DFT results

Calculations on LiSr3Cd (space group Cmcm, no. 63) with r2SCAN yield an avg. Bader vol. (Li) of 5.2 Å³, an avg. Bader vol. (Sr) of 32.4 Å³ and an avg. Bader vol. (Cd) of 83.0 Å³.